DFT results

an Al dangling bond (backed by three N) with added H near the interface of Si3N4 on the polar faces of Al0.25Ga0.75N, 0.7 Å into the Al0.25Ga0.75N from interface 1, the metal face, (0001), of Al0.25Ga0.75N against Si3N4 by HISS (remark: one site in one model; shallow levels aren't counted; a lower structure may be missing; a form with H as a separate proton is probably lower) → q (E_VBM ≤ E_F ≤ E_CBM, Al0.25Ga0.75N) 0.00 e
Si on Ga's site near the interface of Al2O3 on Al0.25Ga0.75N(0001), 3.4 Å into the Al0.25Ga0.75N from interface 1, the Ga face, (0001), of Al0.25Ga0.75N against Al2O3 by DFT-r2SCAN (remark: one site in one model; shallow levels aren't counted) → q (E_VBM ≤ E_F ≤ E_CBM, Al0.25Ga0.75N) 1 e